Calculated properties

We ran rev-vdW-DF2 on the reaction Mo(N(CH3)2)2(NH2)* → Mo(N(CH3)2)2* + NH2* on Mo/N-terminated β-Mo2N(001) and found that its Mo-N bond length in the transition state (breaking bond) is 2.51 Å, its TS imaginary mode frequency with a frozen slab (absolute value) is 255 cm⁻¹, its net Bader charge of the adsorbate at the transition state is -0.79 e and its ZPE difference between transition state and initial state is -0.03 eV.